Simulation summary

formula & symmetry & method & ω$_{p}$ [eV] & RMS Fermi velocity [×10⁵ m/s] & resistivity–mean free path product (ρλ) [×10⁻¹⁶ Ω m²] & smallest principal plasma frequency [eV] & maximum plasma frequency [eV] & electrical resistivity times electron mean free path (ρ·λ) for transport along the best axis [×10⁻¹⁶ Ω m²] \\
\hline
monoclinic lanthanum palladium germanide La$_{3}$Pd$_{3}$Ge$_{8}$ & #12 & r2SCAN meta-GGA & 3.12 & 4.72 & 25.6 & 2.50 & 3.75 & 19.1 \\